Calculated properties

Within vdW-DF-cx, a Pd3Ag(0001) slab (P63/mmc, No. 194) (9.1 Å film) is found to have a density of states within about 0.2 eV of the Fermi energy of 1.286 states/eV per atom.
The (10-10) surface of Pt2PdSn6 (P-3m1) (7.9 Å film) was studied in PBEsol (remark: doubtful), where its density of states within about 0.2 eV of the Fermi energy equals 0.551 states/eV per atom.
Within PBEsol, a MgSc4Al5(110) slab (P4/mmm, No. 123) (4.5 Å film) is found to have a density of states within about 0.2 eV of the Fermi energy of 1.012 states/eV per atom.
Within PBEsol, an YSc2Pd3(110) slab (P4/mmm, No. 123) (9.4 Å film) is found to have a density of states within about 0.2 eV of the Fermi energy of 0.610 states/eV per atom.
Within v2-sregTM, Pd3Au (I4/mmm, No. 139) is found to have a density of states within about 0.2 eV of the Fermi energy of 1.579 states/eV per atom and an average electron speed at the Fermi level of 2.312 10⁵ m/s.
Within r²SCAN+rVV10, the (100) surface of LaRhNiSnSb (P4/nmm) (4.4 Å film) is found to have a density of states within about 0.2 eV of the Fermi energy of 0.602 states/eV per atom.
MnBSi (P21/m, No. 11) was studied in PBEsol+SOC, where its density of states within about 0.2 eV of the Fermi energy equals 0.177 states/eV per atom.
Within rVV10, an isolated sheet of VSnS4 (Pmn21, No. 31) (2 layers) (remark: doubtful: the cells may differ in a second way, such as a distortion that only some of them made, so their differences needn't come from the stated change) is found to have a density of states within about 0.2 eV of the Fermi energy of 0.379 states/eV per atom.
Within r2SCAN, RhPd2In6 (P-3m1) is found to have a density of states within about 0.2 eV of the Fermi energy of 0.412 states/eV per atom.
Within HSE06, MnRuCoSn (F-43m, No. 216) is found to have a density of states within about 0.2 eV of the Fermi energy of 0.422 states/eV per atom, a spin polarization near E_F of -24.24 % and a max. atomic spin moment m_s of 3.932 μB.
Within LDA, a TiIn3(100) slab (I4/mmm, No. 139) (8.3 Å film) is found to have a density of states within about 0.2 eV of the Fermi energy of 1.079 states/eV per atom.
The (001) surface of CaLa2Zn (Immm) (12.3 Å film) was studied in r²SCAN+D3(BJ), where its density of states within about 0.2 eV of the Fermi energy equals 1.262 states/eV per atom.